DFT results

Crystal, Case, Method, Remark, Result
hydroxylated (0001) surface of α-Al2O3 with a bridging OH density of 15.3 nm⁻², "Cl atom (in Cl2Hf; bonded to Hf; one of 2 alike) of the adsorbed product of the step O-H* + O-HfCl3* → (O)2HfCl2* + HCl (earlier: HfCl4 binds at O-H and loses Cl as HCl), coverage 0.73 per nm²", r²SCAN+rVV10, the product may have lower forms, bond length Cl-Hf 2.48 Å; height above the adsorbate-free surface's top heavy atom 2.8 Å
"zinc-blende ZnS(110), with one H2S for each top Zn, a third of them split into SH and H", "Cl atom (in Cl4Hf; bonded to Hf, and to Zn of the surface) of reacted HfCl4 (turned into Cl4H2HfS (with H2S from the slab, on S and Zn)), coverage 0.82 per nm²", r²SCAN+rVV10, "the surface is metastable, as it has a lower form; other products may be lower", bond length Cl-Hf 2.54 Å; bond length Cl-Zn (to the surface) 2.44 Å; height above the adsorbate-free surface's top heavy atom -0.2 Å